Formula	Symmetry	Case	Method	Remark	Specific surface energy [J/m²]
Hf$_2$GaN(10-10) slab	P6$_3$/mmc	slab thickness = 13.8 Å	DFT-PBEsol	-	2.57
Rb2AgRhCl6	P-3m1	(10-10) surface, 12.0 Å film	DFT-HSE06	-	0.09
magnesium silicide (Mg$_2$Si)	Pnma	(0 0 1) slab, slab thickness = 12.0 Å	optB86b-vdW	doubtful: it includes the strain energy of another functional's geometry	0.92
SrCa$_2$MgAu$_4$(10-10) slab	R-3m	slab thickness = 4.3 Å	DFT-PBEsol	-	0.75